According to GGA-PBEsol, KNbO3 with the perovskite structure ((111) film at +2% biaxial strain, space group Cm, pseudocubic axes a ≤ b ≤ c) (remark: the same calculation in r2SCAN+rVV10 missed its lab check; the cell is polar, so this may be a frozen ferroelectric's response; r2SCAN+rVV10 missed a lab check of how strain shifts anatase's soft mode) has a soft-mode frequency along the a axis of 247 cm-1, a frequency of the soft mode polarized along b of 236 cm-1, a soft phonon frequency for polarization along c of 236 cm-1, a soft-mode fraction of the ionic dielectric constant along a of 0.74, a soft-mode dielectric strength normalised to the sum over all polar phonons (E ∥ b) of 0.49 and a fraction of the c-axis ionic permittivity due to the soft mode of 0.49.